crystal	case	theory	remark	result
hydroxylated α-cristobalite SiO2(101) with 4.9 single silanols per nm²	etch step (*O)3Si(OH) + HF(g) + HF(g) → (*O)2SiF(OH) + *OH + HF(g) (HF breaking the Si-O back bond, with a second HF as the proton's relay), 1.63 nm² cell	ωB97M-V//r2SCAN+rVV10	not checked against measurements	joint adsorption energy of both molecules prior to reaction, with negative values for bound states -1.20 eV; ΔEr from isolated reactants to desorbed products 0.04 eV; energy of the separated products relative to the separated reactants, at the most favourable site found -0.41 eV; energy change from the separated reactants to the products as adsorbed, desorption not included -0.49 eV
dimer-reconstructed Si(100)-(2×1) surface with each dimer atom capped by one H	etch step (*Ge)(*Si)(*SiH)SiF + HF(g) + H2O(g) → (*Ge)(*Si)SiF2 + *SiH2 + H2O(g) (HF breaking the Si-Si dimer bond, with H2O as the proton's relay; Ge in place of one of the site's Si neighbours), 1.18 nm² cell	HSE06-D3(BJ)//r2SCAN+rVV10	not checked against measurements	joint adsorption energy of both molecules prior to reaction, with negative values for bound states -0.73 eV; ΔEr from isolated reactants to desorbed products -1.38 eV; energy change from the separated reactants to the products as adsorbed, desorption not included -1.58 eV; product desorption energy 0.19 eV